DFT results

RhSn2 in Cmce, +2% uniaxial strain along [100], other dimensions held; r²SCAN+SOC (remark: doubtful: the average over energy may be far from the value at the Fermi level itself, and can even change the other way); average DOS within approximately ±0.4 eV of the Fermi level: 0.357 states/eV per atom